1. ordered Si0.75Ge0.25N (No. 6): DFT-LDA (remark: doubtful: it includes the strain energy of another functional's geometry) energy of mixing from SiN and GeN in the Pnnm structure 4.918 meV/atom